Σ3 (112) symmetric tilt grain boundary about the [1$\bar{1}$0] axis in CsCl-type NiAl, with Mo substituting for Al, boundary loaded with 4.98 solute atoms per nm²; r²SCAN; min. Mo-Ni interatomic distance, d$_{min}$ 2.46 Å; min. Mo-Al interatomic distance, d$_{min}$ 2.57 Å; QTAIM (Bader) atomic charge of the Mo solute 0.06 e; change in grain boundary normal expansion with respect to the clean boundary 0.12 Å